formula; symmetry; functional; result
SrZrAsPO8; Cm; r2SCAN; highest zone-center phonon frequency of the computed cell 1162 cm-1
Ag2SnSTeSe; Cc; PBEsol; E_form -0.15 eV per atom
Sr2CaTe3; P-3m1; r2SCAN; E_form -2.00 eV per atom
Cr3Pd2; Fmmm; WC; theoretical band gap 0.00 eV